Calculated properties

PBEsol+D3 predicts that K<sub>2</sub>SnSeTe (P2<sub>1</sub>/m, No. 11) (remark: doubtful: it includes the strain energy of another functional's geometry) has a ΔH<sub>f</sub> of -0.88 eV per atom.

vdW-DF3-opt1 gives the (110) Rb<sub>2</sub>KRhF<sub>6</sub> surface (Fm-3m, No. 225) (12.6 Å thick layer) an ionisation energy of 4.47 eV.

AM05 gives La2Zn4SnGe3 (P-4m2) a mean density of states in a window of roughly ±0.4 eV centred on E<sub>F</sub> of 0.405 states/eV per atom.

HSE06 hybrid DFT gives a neutral Ti vacancy defect in a sheet of Ti<sub>2</sub>CF<sub>2</sub> (45 atoms per supercell) a mean density of states in a window of roughly ±0.4 eV centred on E<sub>F</sub> of 0.218 states/eV per atom.

HSE06 hybrid DFT predicts that Pt<sub>2</sub>ZnGa<sub>2</sub> (P-3m1, No. 164) has a B<sub>0</sub> of 149 GPa.

DFT (PBEsol) gives Cd<sub>2</sub>ZrO<sub>4</sub> (P4<sub>3</sub>22, No. 95) a median of the energy distribution of optical transitions of 6.894 eV.

HISS predicts that the (100) Ba<sub>2</sub>TaAs<sub>3</sub> surface (Cmcm, No. 63) (12.8 Å thick layer) has a vacuum work function of 2.00 eV.

DFT (PBEsol) predicts that MnCo<sub>3</sub>Ru<sub>2</sub> (Amm2, No. 38) has an average bond length from Co to its 12 closest atoms of 2.509 Å.

DFT (PBEsol) gives Au<sub>4</sub>In<sub>3</sub>Sb<sub>3</sub> (P3m1, No. 156) a ΔH<sub>f</sub> of -0.12 eV per atom.

DFT-LDA gives the (101) Li<sub>4</sub>SSe surface (P4/mmm, No. 123) (16.7 Å thick layer) an ionisation energy of 4.71 eV.

r2SCAN+rVV10 gives the (11-20) surface of Ti4SnC2Se (P-6m2) (4.8 Å film) a vacuum work function of 3.82 eV.

r2SCAN meta-GGA predicts that Ge incorporated on the Si sublattice (site 4 of 4) in Nb<sub>4</sub>IrPd<sub>3</sub>Si<sub>4</sub> (Pm, No. 6) (1-in-8 replacement) has an a of 6.453 Å, a unit-cell parameter b of 3.785 Å, a length of lattice vector c of 7.412 Å, a doped-site bond distance d<sub>avg</sub>, averaged over the 9 nearest neighbours of 2.620 Å and an atomic volume change ΔΩ/Ω<sub>0</sub> of 0.652 %.

HISS predicts that the (101) surface of YCu4Al2 (I4/mmm) (11.9 Å film) (remark: doubtful) has a vacuum work function of 4.71 eV.

HSE06 hybrid DFT gives the (11-20) V<sub>3</sub>Ru<sub>4</sub>Zn surface (R-3m, No. 166) (8.4 Å thick layer) a mean density of states in a window of roughly ±0.2 eV centred on E<sub>F</sub> of 0.455 states/eV per atom.

r2SCAN meta-GGA predicts that a neutral Ti vacancy defect (next to 1 Sn and 11 Ti) in Ti<sub>8</sub>Sn (I4/mmm, No. 139) (Sn-rich limit, 27-atom supercell) has an E<sub>f</sub> of 2.45 eV.

DFT-LDA gives a neutral As vacancy (site 6 of 6) in Ga5Al3As6Sb2 (Pm) (32-atom cell) (remark: doubtful) a total spin magnetic moment of the cell of 0.218 μ_B and a highest spin moment of any atom of 0.046 μ_B.

PBEsol+DMFT gives Mn substituting for Ni (site 1 of 4) in Fe4Pt3Ni7 (P4/mmm) (14.3% Mn) a largest paramagnetic-state d-shell local moment at long times of 3.245 μ_B and a largest equal-time local magnetic moment of any d shell of 3.488 μ_B.

DFT (PBEsol) predicts that SnSi<sub>2</sub>Ge<sub>3</sub> (C2/m, No. 12) has a B<sub>0</sub> of 67 GPa.

MACE-MPA-0 (machine-learned potential) gives Ru substituting for Fe (14-fold site) in ZrFe3Ge2 (P63/mmc) (1 in 18) a ΔE<sub>sub</sub> of 0.46 eV.

HSE06 hybrid DFT gives neutral interstitial C in SrPt<sub>6</sub>Ga<sub>4</sub> (P-6m2, No. 187) (33 atoms per supercell, pure elements as reference) (remark: doubtful: it includes the strain energy of another functional's geometry) an E<sub>f</sub> of 3.66 eV.

rVV10 gives Li<sub>2</sub>TeI<sub>6</sub> (R-3, No. 148) an elastic stiffness c13 of 10.04 GPa, an elastic stiffness c33 of 25.86 GPa, an elastic stiffness c44 of 7.39 GPa and a Poisson's ratio (Hill) of 0.275.

DFT (PBEsol) gives the (110) V<sub>3</sub>Mn<sub>2</sub>Fe surface (P4/mmm, No. 123) (8.0 Å thick layer) a vacuum work function of 4.82 eV.

r2SCAN meta-GGA gives Sb incorporated on the Fe sublattice in CsCl-type FeSi (1-in-16 replacement) an a of 2.779 Å, a doped-site bond distance d<sub>avg</sub>, averaged over the 8 nearest neighbours of 2.603 Å and an atomic volume change ΔΩ/Ω<sub>0</sub> of 5.814 %.

MACE-MPA-0 (machine-learned potential) gives Sr<sub>3</sub>PbO<sub>5</sub> (P-43m, No. 215) a B<sub>0</sub> of 73 GPa.